1. NiGe₂ (nickel digermanide) in Pnnm: SevenNet-0 (machine-learned potential) elastic Debye temperature 237.0 K